Simulation summary

1. Bi₃SbTe₆ [P2₁/m]: HSE06, with r²SCAN's spin-orbit correction theoretical photodiode band gap 0.60 eV
2. CuIn₅Se₈ [P4̄2m]: r2SCAN formation energy per atom -0.66 eV per atom
3. Mn3Al4 [Immm]: r²SCAN+DMFT at 600 K with a fixed double counting change in resistivity ρ on lowering the assumed scattering rate from Γ to Γ/10 2 %, thermoelectric power factor S²σ of the paramagnetic phase at 600 K from DMFT 0.3 μW/(cm K²), κ_e(600 K) from paramagnetic DMFT 7.5 W/mK
4. MgTiIn₂ [P4/mmm]: PBEsol bulk elastic modulus 79 GPa